Simulation summary

r2SCAN meta-GGA gives Pt12In3Al [P4/mmm] a nearest neighbours (Pt–Al) of 2.73 Å, a nearest neighbours (Pt–Pt) of 2.73 Å and a nearest neighbours (Pt–In) of 2.82 Å.